Calculated properties

a-InGaZnO₄ (cooling rate 270 K/ps), O atom (neighbours Zn at 1.94 Å (which has 4 O), Ga at 1.95 Å (5 O), In at 2.15 Å (6 O), In at 2.24 Å (6 O)), quenched structure 3, no defects, broadening of 1 eV, energy axis shifted so the ZnO peak matches experiment by r²SCAN with a full core hole (remark: not checked against measurements; a learned potential made the glass) → cross section at the 1st of 4 maxima in the O K-edge NEXAFS spectrum 0.95 Mb, O K-edge XANES peak height (absolute cross section, 2nd of 4 peaks) 0.90 Mb, photoabsorption cross-section σ at the 3rd of 4 O K-edge peaks 0.72 Mb, oxygen K-edge X-ray absorption cross section at peak 4 of 4 0.49 Mb